Computed values

Q: What does r2SCAN give for SnRh4Hf2Mg in R-3m, no. 166?
A: The Fermi-level density of states is 0.63 per eV per atom.